Calculations on AgCdInSe3 (Cm) with r²SCAN (remark: without LO-TO splitting) yield a top zone-centre optical mode of 221 1/cm.
With GGA-PBEsol, we obtain for Si3GeSn2 (I-4m2) ((001) plane strained biaxially by +2%) (remark: without LO-TO splitting) a top zone-centre optical mode of 350 1/cm.
Calculations on InP2O4Br (P4/mmm) with LDA (remark: without LO-TO splitting) yield a top zone-centre optical mode of 594 1/cm.
With PET-OMat-S (machine-learned potential), we obtain for MgPd5Al4 (P4/mmm) (remark: without LO-TO splitting) a top zone-centre optical mode of 303 1/cm.